Si3N4/Al0.25Ga0.75N structure with polar interfaces, Al atom (bonded to 4 N at 1.88 to 1.91 Å; 4.5 Å from the defect's centre; 5.8 Å into the Al0.25Ga0.75N from the interface at the metal face (0001) of Al0.25Ga0.75N) at interstitial H (charge +1; 3.9 Å into the Al0.25Ga0.75N from the interface at the metal face (0001) of Al0.25Ga0.75N) in a stack; HSE06 ΔSCF (remark: atoms' shifts narrowly missed their lab check; one small model of the interface; the frozen core made Al's shifts 12% off in test molecules); Al 2p CLS vs. the mean BE in the defect-free Al0.25Ga0.75N interior 0.26 eV
amorphous Al2O3 on amorphous InGa3Zn2O8, Al atom (bonded to 4 O at 1.74 to 1.83 Å; 2.7 Å from the defect's centre; 2.7 Å into the amorphous Al2O3 from the interface) at an O vacancy with added 2 H (charge +4; 0.4 Å into the amorphous Al2O3 from the interface) in a stack; HSE06 ΔSCF (remark: atoms' shifts narrowly missed their lab check; one small model of the interface; includes a wider rearrangement of the stack; an unsure alignment; the passivant doesn't stay bonded at the defect; the frozen core made Al's shifts 12% off in test molecules); ΔE_B(Al 2p) relative to the same atom in the defect-free system 1.66 eV
amorphous Al2O3 on an amorphous InGaZnO4 substrate, Al atom (bonded to 4 O at 1.68 to 1.87 Å; 3.0 Å from the defect's centre; 1.9 Å into the amorphous Al2O3 from the interface) at an O vacancy with added S (charge +6; 0.9 Å into the amorphous InGaZnO4 from the interface) in a stack; HSE06 ΔSCF (remark: atoms' shifts narrowly missed their lab check; one small model of the interface; includes a wider rearrangement of the stack; an unsure alignment; atoms move off their sites; the frozen core made Al's shifts 12% off in test molecules); ΔE_B(Al 2p) relative to the same atom in the defect-free system 1.38 eV
cubic Y2O3 in #206, nitrogen replacing oxygen paired with aluminum replacing yttrium, charge +3, on the Y site with 6 O at 2.25 to 2.33 Å, atom: Al with 3 O at 1.76 to 1.78 Å and 1 N at 1.91 Å, part of the defect; r2SCAN ΔSCF (remark: such values missed their lab check, which had only other elements); Al 2p XPS chemical shift vs. Al on the Y site (q = 0) 0.33 eV; initial-state Al 2p binding-energy shift with respect to the Al_Y defect with charge 0 0.36 eV; final-state contribution to the Al 2p core-level shift relative to Al on the Y site in charge state 0 -0.03 eV
amorphous Al2O3 on an amorphous SiO2 substrate, Al atom (bonded to 3 O at 1.67 to 1.78 Å and 1 F at 1.76 Å; bonded to the added F; 1.2 Å into the amorphous Al2O3 from the interface) at an O vacancy with added 2 F (charge 0; 1.8 Å into the amorphous Al2O3 from the interface) in a stack; HSE06 ΔSCF (remark: atoms' shifts narrowly missed their lab check; one small model of the interface; includes a wider rearrangement of the stack; the frozen core made Al's shifts 12% off in test molecules); Al 2p chemical shift from the average binding energy in the bulk-like region of the amorphous Al2O3 in the absence of the defect 0.82 eV
α-Al2O3 in #167, lanthanum replacing aluminum paired with gallium replacing aluminum, charge -2, atom: Al with 6 O at 1.86 to 1.96 Å, 2.9 Å from the defect; HSE06 ΔSCF on r2SCAN geometries (remark: such values missed their lab check, which had only other elements); ΔE_B(Al 2p) relative to the perfect crystal -1.11 eV
Al2O3 on 4H-SiC(0001), Al atom (bonded to 3 O at 1.81 to 1.91 Å and 1 Al at 2.48 Å; 1.9 Å from the defect's centre; 5.0 Å into the amorphous Al2O3 from the interface at the C face (000-1) of 4H-SiC) at an O vacancy (charge 0; 5.3 Å into the amorphous Al2O3 from the interface at the C face (000-1) of 4H-SiC) in a stack; HSE06 ΔSCF (remark: atoms' shifts narrowly missed their lab check; one small model of the interface; the frozen core made Al's shifts 12% off in test molecules); ΔE_B(Al 2p) relative to the same atom in the defect-free system -1.53 eV
wurtzite AlN, yttrium replacing aluminum paired with oxygen replacing nitrogen, charge -1, atom: Al with 1 O at 1.76 Å and 3 N at 1.86 to 1.91 Å, 1.8 Å from the defect; HSE06 ΔSCF on r2SCAN geometries (remark: such values missed their lab check, which had only other elements); ΔE_B(Al 2p) relative to the perfect crystal -0.26 eV